Calculations on Au substituting for Zn in YPdZn [P31m] (1 in 9) with HSE06 yield an electronic density of states near the Fermi level (within about 0.4 eV) of 0.547 states/eV per atom. Calculations on the point defect Fe<sub>Rh</sub>[0] in RhFeNi<sub>2</sub>O<sub>6</sub> [R3, rhombohedral] (40-atom cell) with r2SCAN+rVV10 yield a total spin moment per cell of 33 μB and a maximum spin magnetic moment on a single atom of 3.962 μB. Calculations on the point defect Au<sub>Ru</sub> in Ru<sub>2</sub>FeAl [R-3m, rhombohedral] (1 in 16) with r2SCAN yield an electronic density of states near the Fermi level (within about 0.4 eV) of 0.533 states/eV per atom, a total spin moment per cell of 0.036 μB and a maximum spin magnetic moment on a single atom of 3.136 μB. Calculations on the point defect v<sub>Sn</sub>[0] in Mg<sub>2</sub>TiSn [P4/mmm, tetragonal] (32-atom cell) with PBEsol yield an electronic density of states near the Fermi level (within about 0.4 eV) of 0.666 states/eV per atom. With HSE06, we obtain for the (100) surface of InGa4Sb5 [I-4] (19.6 Å film) a computed E<sub>gap</sub> of 1.07 eV. Calculations on NiAgCu2 [R3m] with PBEsol yield a cell parameter a of 2.625 Å, a c of 50.37 Å, a volumetric mass density of 9.735 g/cm³, an average nearest-neighbor distance ⟨d<sub>NN</sub>⟩ of 2.509 Å and a shortest interatomic contact of 2.459 Å. Calculations on Ni4ZnAl [C2/m] with r2SCAN yield a cell volume per atom of 11.2 Å^3/atom. Calculations on an isolated sheet of NpO<sub>2</sub>F<sub>2</sub> [R-3m, rhombohedral] (2 layers) with rVV10 yield a maximum spin magnetic moment on a single atom of 0.784 μB. Calculations on the (010) surface of Sc4CP2 [Pbam] (15.5 Å film) with r2SCAN yield a γ<sub>surf</sub> of 1.70 J m-2. With SevenNet-l3i5 (machine-learned potential), we obtain for the (001) surface of BaIr<sub>2</sub> [P4<sub>3</sub>32, cubic] (8.4 Å film) a γ<sub>surf</sub> of 1.30 J m-2. Calculations on the (110) surface of Ga<sub>4</sub>SiO<sub>8</sub> [C2/m, monoclinic] (8.5 Å film) with PBEsol yield an ionisation energy of 7.40 eV. Calculations on an isolated sheet of TiSTe [P2/m, monoclinic] (1 layer) with rVV10 yield a work function of 5.19 eV. With PBEsol, we obtain for the (11-20) surface of delafossite CuAlO<sub>2</sub> [R-3m, rhombohedral] (8.5 Å film) an ionisation energy of 4.69 eV. With PBEsol, we obtain for the (10-11) surface of Ta<sub>3</sub>In<sub>2</sub>Se<sub>6</sub> [R32, rhombohedral] (5.0 Å film) a γ<sub>surf</sub> of 0.88 J m-2. With MACE-MPA-0 (machine-learned potential), we obtain for YScPd [Pnma, orthorhombic] a Hill shear modulus of 21.58 GPa, a Hill-averaged Young's modulus of 58.63 GPa, a Hill-averaged Poisson ratio of 0.358, an isotropic aggregate V<sub>P</sub> of 4.131 km s⁻¹, a transverse sound velocity v<sub>t</sub> of the polycrystalline aggregate of 1.942 km s⁻¹ and a Debye temperature Θ<sub>D</sub> from the average sound velocity of 228.0 K. With r2SCAN, we obtain for Al2B4SbAs5 [Cm] an E<sub>f</sub> of 0.03 eV/atom. With PBEsol, we obtain for Al<sub>2</sub>Mo<sub>5</sub> [R-3m, rhombohedral] an electronic density of states near the Fermi level (within about 0.4 eV) of 0.829 states/eV per atom. Calculations on the point defect Cu<sub>i</sub>[0] in LaCu<sub>2</sub>Zn<sub>2</sub> [I4/mmm, tetragonal] (25-atom cell, from the pure elements) with r2SCAN+D3(BJ) yield a defect formation enthalpy ΔH<sub>f</sub> of 0.84 eV. Calculations on the (110) surface of MoCu [P4/mmm] (7.2 Å film) with PET-OMAD-S (machine-learned potential) yield a γ<sub>surf</sub> of 2.30 J m-2. Calculations on the (110) surface of MnPd<sub>4</sub>Cu<sub>4</sub> [I4/mmm, tetragonal] (11.1 Å film) with PBEsol yield a work function of 4.96 eV. Calculations on Pt substituting for Ir in IrAl3 [P42/mnm] (1 in 8) with vdW-DF2 yield a computed gap between the highest occupied and lowest unoccupied levels of 0.000 eV. Calculations on Pd substituting for Si in MnFe2Si [Fm-3m] (1 in 8) with r2SCAN+rVV10 yield an electronic density of states near the Fermi level (within about 0.4 eV) of 0.939 states/eV per atom, a spin polarization near E<sub>F</sub> of -28.10 %, a total spin moment per cell of 51.64 μB and a maximum spin magnetic moment on a single atom of 2.634 μB. Calculations on Zr<sub>4</sub>NbC<sub>5</sub> [R-3m, rhombohedral] with PBEsol yield an elastic modulus C<sub>33</sub> of 472.9 GPa, an elastic modulus C<sub>44</sub> of 196.7 GPa and a Hill-averaged Poisson ratio of 0.209. Calculations on Ta<sub>5</sub>Mo<sub>4</sub>Pt [P4/mmm, tetragonal] with r2SCAN+SOC (remark: doubtful: it includes the strain energy of another functional's geometry) yield an E<sub>f</sub> of -0.29 eV/atom. Calculations on the (010) surface of Cd2ZnS2Te [Imm2] (6.3 Å film) with SG4 yield a conduction band minimum below the vacuum level of 3.95 eV. With HISS, we obtain for the (100) surface of Fr<sub>4</sub>OCl<sub>2</sub> [I4/mmm, tetragonal] (8.7 Å film) a conduction band minimum below the vacuum level of 1.50 eV. Calculations on I substituting for Te (next to 1 Sn, 1 Ti and 1 Zr) in Zr2TiSnTe8 [P2/m] (1 in 16) with LDA (remark: doubtful: it includes the strain energy of another functional's geometry) yield an energy of substitution of -0.96 eV. With r2SCAN, we obtain for the (010) surface of Ba3In2As4 [C2/m] (8.8 Å film) a γ<sub>surf</sub> of 0.62 J m-2. With HISS, we obtain for Sc<sub>5</sub>Sb<sub>4</sub>Se [Immm, orthorhombic] an electronic density of states near the Fermi level (within about 0.4 eV) of 0.211 states/eV per atom. Calculations on the point defect Ru<sub>Ni</sub> in Hf<sub>3</sub>Co<sub>7</sub>Ni<sub>2</sub> [C2/m, monoclinic] (1 in 6) with N12 yield an electronic density of states near the Fermi level (within about 0.4 eV) of 1.317 states/eV per atom, a spin polarization near E<sub>F</sub> of -23.08 %, a total spin moment per cell of 13.95 μB and a maximum spin magnetic moment on a single atom of 0.795 μB. Calculations on Co4NiPt4Cu [Cm] with PBEsol yield a total magnetic moment per atom of 0.92 Bohr magnetons per atom. Calculations on the point defect C<sub>i</sub>[0] in Co<sub>8</sub>Ge [I4/mmm, tetragonal] (27-atom cell) with r2SCAN yield an electronic density of states near the Fermi level (within about 0.4 eV) of 0.864 states/eV per atom, a spin polarization near E<sub>F</sub> of -64.16 %, a total spin moment per cell of 39.05 μB and a maximum spin magnetic moment on a single atom of 1.920 μB.